At the r2SCAN with semicore states level, an O atom (bonded to 2 In and 1 Ga at 1.81 to 2.20 Å) in InGaZnO<sub>4</sub> in a low-density amorphous state at 4.75 g/cm³ (quenched sample no. 2, free of defects) (remark: such values missed their lab check; a learned potential made the glass) shows a ¹⁷O C_Q of 4.41 MHz.